Formula & Space group & Functional & Calculated absorption threshold measured from the band-gap energy [eV] & Direct optical absorption onset E_onset at 10 μm⁻¹ [eV] & Direct absorption coefficient at 589 nm [per μm] & Ideal solar cell efficiency for a 0.5 μm thick absorber with direct absorption only [%] \\
\hline
monoclinic BiSe₂ & #12 & r2SCAN shifted to the HSE06 gap + spin-orbit coupling & 0.13 & 1.69 & 22 & 14.8 \\